First-principles data

InAlBP$_{3}$ (space group Imm2, No. 44), (010) facet, film 9.2 angstroms in thickness
functional: hybrid DFT (HSE06)
calculated band gap: 0.17 eV

alpha-zirconium(II) iodide, 2D sheet, 2L
functional: HSE06+D3
calculated band gap: 0.79 eV
measured: bulk ZrI2 (α (β-MoTe2 type), P21/m): band gap 0.1 eV (approximate, electrical)

rhenium ditelluride (space group P-1, No. 2), 2D sheet, 2L
functional: HSE06+D3
calculated band gap: 1.24 eV

LaZrPd$_{2}$ (space group P4/mmm, No. 123), (110) facet, film 4.7 angstroms in thickness
functional: TM
calculated band gap: 0.00 eV